Simulation summary

Task: estimate the DFT (r2SCAN) result for Sr$_{3}$PtAl$_{3}$Ge$_{2}$ in P-62m.
Answer: average Bader volume per Sr atom 18.3 Å3, average Bader volume per Pt atom 37.4 Å3, average Bader volume per Al atom 15.8 Å3 and average Bader volume per Ge atom 33.0 Å3